Computed values

## monoclinic Cu4SnGeS6 [Cm]
r2SCAN+D3(BJ)-ATM results
E_mix (ref. Cu2GeS3 and Cu2SnS3, both Imm2): 2.985 meV per atom

## Mg6Te5S [Pm]
vdW-DF-cx results
CBM effective mass: 0.22 m_e

## tetragonal Co2PtNiAl2 [P4mm]
HSEsol results
remark: doubtful: the cell isn't fully relaxed
electronic density of states near the Fermi level (within about 0.2 eV): 0.166 states/eV per atom
degree of spin polarisation around E_F: 0.05 %
largest single-site spin moment (m_max): 1.778 μB

## ZrSn2Te6 [P-31m]
optB88-vdW results
volume per atom: 32 Å^3/atom

## tetragonal TiIrRhCd [I-4m2], in the TiIrRhIn lattice
DFT (PBEsol) results
min. optical phonon freq. at Γ (imag. as negative): 126.6 1/cm

## tetragonal TaNi6Cd [P4/mmm], in the TaNi6In lattice
rev-vdW-DF2 results
electronic density of states near the Fermi level (within about 0.2 eV): 0.890 states/eV per atom

## rhombohedral IrRh [R-3m]
DFT (PBEsol) results
volume per atom: 14 Å^3/atom

## monoclinic ordered AlTe0.75S0.25 [Cm]
rVV10 results
bulk modulus K: 26 GPa

## rhombohedral Ba2AuCu [R3m]
HSEsol results
bulk modulus K: 19 GPa

## rhombohedral LaNi2Ge [R-3m]
DFT (PBEsol) results
C33: 138.6 GPa
C44: 15.42 GPa
ħω_p (directional average): 4.867 eV
Drude ħω_p (ab-plane component): 5.499 eV
ω_p ∥ c: 3.255 eV
orientationally averaged ρλ figure of merit: 11.20 10⁻¹⁶ Ω m²

## tetragonal MgCu2PbTe4 [I-42m]
DFT (PBEsol) results
remark: without LO-TO splitting
maximum zone-center phonon frequency (no LO-TO splitting): 271 1/cm

## K2Na2Cd4BiAs3 [I4mm]
DFT (r2SCAN) results
volumetric mass density: 5.076 g/cc
⟨d_NN⟩: 2.988 angstrom
lattice parameter a: 6.476 angstrom
c lattice constant: 15.72 angstrom
mean bond length at the Bi site for 4-fold coordination: 2.989 angstrom
mean bond length at the As site for 4-fold coordination: 2.815 angstrom